DFT results

* the reactant complex of the gas-phase protolysis MoO2Br2 + CH3CH2OH → MoO2(CH3CH2O)Br + HBr, singlet: ωB97X-D3(BJ) molar entropy at 298 K and 1 bar referenced to the isolated reactants -160.7 J/(mol K), Hirshfeld partial charge summed over the first reactant's atoms -0.15 e
* product complex of the gas-phase protolysis Ta((CH3)3CN)(N(CH3)2)3 + CH3CH(CH3)OH → Ta(CH3CH(CH3)O)((CH3)3CN)(N(CH3)2)2 + HN(CH3)2, spin multiplicity 1: ωB97X-D3(BJ) molar entropy at 298 K and 1 bar referenced to the isolated reactants -195.2 J/(mol K), Hirshfeld partial charge summed over the first reactant's atoms 0.09 e
* the reactant complex of the gas-phase ligand exchange Hf(CH3)3Cl + Al(CH3)3 → Hf(CH3)4 + Al(CH3)2Cl, singlet: ωB97X-D3(BJ) molar entropy at 298 K and 1 bar referenced to the isolated reactants -211.2 J/(mol K), Hf···Al separation in the additional bonding contact between the reactants 2.67 angstrom, MBO of the extra Hf–Al bond between the two reactants 0.29, Hf···C separation in the additional bonding contact between the reactants 2.62 angstrom, MBO of the extra Hf–C bond between the two reactants 0.36, C···Al separation in the additional bonding contact between the reactants 2.04 angstrom
* pre-reaction complex of the gas-phase ligand exchange Al(CH3)2Cl + SiH2I2 → Al(CH3)2I + SiH2ClI, spin multiplicity 1: ωB97X-D3(BJ) molar entropy at 298 K and 1 bar referenced to the isolated reactants -164.1 J/(mol K), Hirshfeld partial charge summed over the first reactant's atoms -0.21 e
* reactant complex of the gas-phase protolysis AlH(CH3)2 + (CH3)3CNH2 → AlH((CH3)3CNH)(CH3) + CH4, spin multiplicity 1: ωB97X-D3(BJ) molar entropy at 298 K and 1 bar referenced to the isolated reactants -176.6 J/(mol K), Hirshfeld partial charge summed over the first reactant's atoms -0.33 e
* reactant complex of the gas-phase ligand exchange PtH(MeCp)(CH3)2 + BH3 → PtH2(MeCp)(CH3) + BH2CH3, spin multiplicity 1: ωB97X-D3(BJ) molar entropy at 298 K and 1 bar referenced to the isolated reactants -150.5 J/(mol K), Pt···B separation in the additional bonding contact between the reactants 2.59 angstrom, MBO of the extra Pt–B bond between the two reactants 0.20, H···B separation in the additional bonding contact between the reactants 1.48 angstrom, MBO of the extra H–B bond between the two reactants 0.32, Hirshfeld partial charge summed over the first reactant's atoms 0.35 e
* pre-reaction complex of the gas-phase ligand exchange SiH(OCH3)3 + BH3 → SiH2(OCH3)2 + BH2OCH3, spin multiplicity 1: ωB97X-D3(BJ) molar entropy at 298 K and 1 bar referenced to the isolated reactants -160.0 J/(mol K), Hirshfeld partial charge summed over the first reactant's atoms 0.34 e
* reactant complex of the gas-phase ligand exchange Ru(Me-amd)2(CO)2 + SiH2I2 → Ru(Me-amd)I(CO)2 + SiH2IN(C(CH3)(NCH3))(CH3), singlet; Me-amd: N,N'-dimethylacetamidinate: ωB97X-D3(BJ) molar entropy at 298 K and 1 bar referenced to the isolated reactants -208.5 J/(mol K), Ru···Si separation in the additional bonding contact between the reactants 2.73 angstrom, MBO of the extra Ru–Si bond between the two reactants 0.31, Ru···H separation in the additional bonding contact between the reactants 1.72 angstrom, MBO of the extra Ru–H bond between the two reactants 0.38, Hirshfeld partial charge summed over the first reactant's atoms 0.43 e
* exit-channel complex of the gas-phase RuF5 + GeH4 → RuHF4 + GeH3F ligand exchange, spin-3/2 state: ωB97X-D3(BJ) molar entropy at 298 K and 1 bar referenced to the isolated reactants -117.0 J/(mol K), Hirshfeld partial charge summed over the first reactant's atoms -0.37 e, sum of atomic spin populations over the first reactant 3.03
* exit-channel complex of the gas-phase VOCl3 + AlI3 → VOCl2I + AlClI2 ligand exchange, spin multiplicity 1: ωB97X-D3(BJ) molar entropy at 298 K and 1 bar referenced to the isolated reactants -162.7 J/(mol K), O···Al separation in the additional bonding contact between the reactants 1.93 angstrom, MBO of the extra O–Al bond between the two reactants 0.51, Hirshfeld partial charge summed over the first reactant's atoms -0.10 e
* pre-reaction complex of the gas-phase protolysis W(CH3O)Cl4 + CH3OH → W(CH3O)2Cl3 + HCl, total electron spin 1/2: ωB97X-D3(BJ) molar entropy at 298 K and 1 bar referenced to the isolated reactants -155.6 J/(mol K), Hirshfeld partial charge summed over the first reactant's atoms -0.23 e, sum of atomic spin populations over the first reactant 1.00
* the reactant complex of the gas-phase ligand exchange Cu(P(CH3)3)(acac) + SiH3N(CH3)2 → Cu(N(CH3)2)(P(CH3)3) + SiH3OC(CH3)(CHC(CH3)(O)), singlet; acac: acetylacetonate: ωB97X-D3(BJ) molar entropy at 298 K and 1 bar referenced to the isolated reactants -186.9 J/(mol K), Hirshfeld partial charge summed over the first reactant's atoms -0.04 e